Computed values

Crystal; Functional; Remark; Result
S_O in free-standing monolayer SnO; r2SCAN+rVV10; not checked against measurements; formation energy when neutral (from α-S and O2 gas) 2.65 eV
adsorbed K atom (K_ad) on free-standing monolayer 1T-PtSe2; rev-vdW-DF2; "depends on the cell's size; a carrier spreads over the cell; not checked against measurements"; E_f(q = 0), μ_K = μ(bcc K) -1.13 eV
Zn-for-Ge substitution in suspended single-layer GeSe with puckered (phosphorene-like) structure; rev-vdW-DF2; "a lower bound, as the guest's own compounds aren't counted; not checked against measurements"; "formation enthalpy of the neutral defect, ΔHf(q = 0), Ge-rich, Zn chemical potential set by hcp Zn -0.34 eV; formation enthalpy of the neutral defect, ΔHf(q = 0), Se-rich, Zn chemical potential set by hcp Zn -0.64 eV"
N_S in free-standing monolayer 2H-WS2 under 4% biaxial tensile strain; HSE06; "a lower bound, as the guest's own compounds aren't counted; not checked against measurements"; "E^f(q = 0) at the W-rich limit, N chemical potential set by gaseous N2 1.02 eV; E^f(q = 0) at the S-rich limit, N chemical potential set by gaseous N2 2.31 eV"
Cl substituting for S in an isolated 2H-MoS2 monolayer biaxially compressed by 2%; rev-vdW-DF2; "a lower bound, as the guest's own compounds aren't counted; not checked against measurements"; "E^f(q = 0) at the Mo-rich limit, Cl chemical potential set by gaseous Cl2 -0.16 eV; E^f(q = 0) at the S-rich limit, Cl chemical potential set by gaseous Cl2 1.16 eV"
Zn-for-Sn substitution in suspended single-layer SnSe with puckered (phosphorene-like) structure; HSE06; not checked against measurements; formation energy when neutral (from hcp Zn and α-Sn) -0.30 eV
CN substituting for Se in freestanding monolayer 2H-WSe2; HSE06; "a lower bound, as the guest's own compounds aren't counted; not checked against measurements"; "neutral formation energy, W-rich, with C from graphite and N from N2 gas 2.62 eV; neutral formation energy, Se-rich, with C from graphite and N from N2 gas 3.59 eV"
selenium atom replacing sulfur in a free-standing 1T-HfS2 monolayer; HSE06; "a lower bound, as the guest's own compounds aren't counted; not checked against measurements"; "E_f(q = 0), Hf-rich, μ_Se = μ(solid Se) -2.32 eV; E_f(q = 0), S-rich, μ_Se = μ(solid Se) 0.34 eV"
F_Te in free-standing monolayer 2H-WTe2; HSE06; "a lower bound, as the guest's own compounds aren't counted; not checked against measurements"; "E^f(q = 0) at the W-rich limit, F chemical potential set by gaseous F2 -0.82 eV; E^f(q = 0) at the Te-rich limit, F chemical potential set by gaseous F2 -0.62 eV"
O on N's site beside a vacancy of N in free-standing monolayer h-BN; HSE06; "depends on the cell's size; not checked against measurements"; formation energy when neutral (from O2 gas and N2 gas) 6.39 eV
Pd on Se's site in free-standing monolayer 2H-MoSe2; r2SCAN+rVV10; "a lower bound, as the guest's own compounds aren't counted; not checked against measurements"; "defect formation energy in the neutral charge state, Mo-rich limit, bulk fcc Pd as the Pd reservoir 1.67 eV; defect formation energy in the neutral charge state, Se-rich limit, bulk fcc Pd as the Pd reservoir 2.69 eV"
CH on Te's site in free-standing monolayer 2H-MoTe2; rev-vdW-DF2; "a carrier spreads over the cell; not checked against measurements"; formation energy when neutral (from graphite, H2 gas and solid Te) 1.79 eV